Simulation summary

CaPtSn2O6 [#65], temperature: 300 / Boltzmann equation in PET-MAD, on a structure that the potential relaxed and DFT didn't / mode-averaged relative phonon linewidth ⟨Γ/ω⟩ (MLFF + BTE, 300 K): 1.27 % / relative coherence contribution to the lattice thermal conductivity at 300 K (BTE, machine-learned potential): 1.43 % / relative contribution of four-phonon processes to the scattering of heat-carrying modes at 300 K, from the Boltzmann transport equation with a machine-learned potential: 5.2 % / phonon MFP at 50% of cumulative κ_L at 300 K from the Boltzmann transport equation with an MLIP: 95.8 nm
CsAlTe2 [#15], temperature: 300 / Boltzmann equation in r²SCAN / κ_l,avg (300 K, phonon BTE, r2SCAN): 0.44 W/(m K) / lowest principal lattice thermal conductivity at 300 K from the phonon Boltzmann equation with r2SCAN force constants: 0.25 W/(m K) / ratio of largest to smallest principal lattice thermal conductivity at 300 K from the phonon Boltzmann equation at the r²SCAN level: 2.20 / r2SCAN average phonon linewidth-to-frequency ratio at 300 K: 3.5 % / off-diagonal share of κ_lat at 300 K with the r2SCAN meta-GGA: 26 %
TcAlSi [P4/nmm] / HSE06 with spin-orbit coupling where it matters, at 300 K / density of states effective mass for electrons m_de with the HSE06 hybrid functional: 2.04 m_e
AgCuB2Se4 [I-4], temperature: 300 / Boltzmann equation in PET-MAD, on a structure that the potential relaxed and DFT didn't / relative coherence contribution to the lattice thermal conductivity at 300 K (BTE, machine-learned potential): 9.72 % / relative contribution of four-phonon processes to the scattering of heat-carrying modes at 300 K, from the Boltzmann transport equation with a machine-learned potential: 9.9 % / phonon MFP at 50% of cumulative κ_L at 300 K from the Boltzmann transport equation with an MLIP: 18.6 nm / κ_L along a at 300 K (MLIP, BTE): 1.93 W/(m K) / lattice thermal conductivity κ_b at 300 K from BTE calculations with an ML potential: 1.93 W/(m K) / c-axis lattice thermal conductivity at 300 K from the Boltzmann transport equation with a machine-learned potential: 1.97 W/(m K)